DFT results

Task: estimate the r²SCAN result for Ba₂CN₂BrI (No. 8) (under 1.5 GPa pressure).
Answer: distance from Br to its farthest first-shell neighbor 3.323 angstrom and volumetric change -6.463 %